cubic CrF6Na in Fm-3m | r²SCAN (remark: doubtful: the run may have ended in a false, metastable or unconverged electronic or spin state) | N(E) within ~0.4 eV of E_F 0.517 states/eV per atom
orthorhombic Mo3Ta in Immm | GGA-PBEsol | N(E) within ~0.4 eV of E_F 0.502 states/eV per atom | shear modulus (VRH average) 116.0 GPa | E_VRH 303.7 GPa | isotropic Poisson ratio (VRH) 0.309 | polycrystalline longitudinal sound velocity 5.833 km/s | speed of sound (shear waves, polycrystal) 3.069 km/s